Simulation summary

At the DFT-PBEsol level, Sc2YAlN4 (P3m1) shows a Θ_D (elastic) of 506.1 K.
According to DFT-HSE06, SrCaHf2O6 (Imm2, No. 44) (remark: doubtful: two programs disagree under PBEsol) has a wavenumber of the lowest-lying optical phonon at the Brillouin zone centre (negative if imaginary) of 43.09 1/cm.
At the SCAN+rVV10 level, CsRbAuSb (P21/m, No. 11) shows a harmonic average of the effective mass of holes over crystal directions of 1.150 m0.
At the PBEsol+U+D3(BJ) level, NdGeBi (Cmcm, No. 63) shows a density of states within about 0.2 eV of the Fermi energy of 0.337 states/eV per atom, a spin polarization near E_F of 0.71 % and a maximum spin magnetic moment on a single atom of 3.025 μ_B.